Calculated properties

Within r2SCAN, MgYIr2Ga2 [P-3m1] (+2% biaxial strain in the (0001) plane) is found to have a near-Fermi-level density of states (DOS, window half-width ≈ 0.2 eV) of 0.275 states/eV per atom, a strain energy of 12.01 meV per atom and an avg. in-plane stress (+ = tension) of 5.072 GPa.
Ti3SbGa2N2 [P3m1] was studied in r²SCAN+SOC, where its near-Fermi-level density of states (DOS, window half-width ≈ 0.2 eV) equals 0.449 states/eV per atom.
V2NiSi2 [Immm] was studied in HSE06, where its near-Fermi-level density of states (DOS, window half-width ≈ 0.2 eV) equals 0.266 states/eV per atom.
Ag3TeO4F [P-43m] was studied in optB86b-vdW, where its near-Fermi-level density of states (DOS, window half-width ≈ 0.2 eV) equals 0.340 states/eV per atom.